Simulation summary

HSE06-D3//r2SCAN+rVV10 run on amorphous SiO₂ bearing 4.1 OH per nm², with adsorbed Cr(CO)₆, molecular adsorption, coverage 0.69 nm⁻² (remark: the same calculation in r2SCAN+rVV10 missed its lab check; one small patch, and a learned potential made the glass; the surface is metastable, as it has a lower form) finished: energy of adsorption, negative when adsorption is favorable = -0.83 eV
B2GP-PLYP-D3(BJ)//ωB97X-D3(BJ) run on reaction MoCl₄(OH)(g) + e⁻ → MoCl₄(g) + OH⁺(g) + 2e⁻ (remark: not checked against measurements) finished: thermodynamic energy threshold E_thr at 0 K = 15.55 eV
PBE0-D3(BJ)//ωB97X-D3(BJ) run on the gas-phase ion-pair formation e⁻ + nPrSH → C2H5⁺ + CH2SH⁻ + e⁻, parent molecule: 1-propanethiol (remark: not checked against measurements) finished: thermodynamic energy threshold E_thr at 0 K = 11.07 eV
ωB97X-D3(BJ) run on reactant complex of the gas-phase ligand exchange Ru(C2H5)Cp(CO)2 + AlCl3 → Ru(C2H5)Cl(CO)2 + AlCpCl2, singlet state finished: ruthenium–carbon distance for the bond that the reaction cleaves = 2.23 Å, MBO of the Ru–C bond that breaks in the reaction = 2.06, aluminum–chlorine distance for the bond that the reaction cleaves = 2.12 Å, MBO of the Al–Cl bond that breaks in the reaction = 1.11, d(Ru–Cl) for the bond formed by the reaction = 4.48 Å, ruthenium-chlorine bond order from Mayer analysis for the bond that the reaction forms = 0.00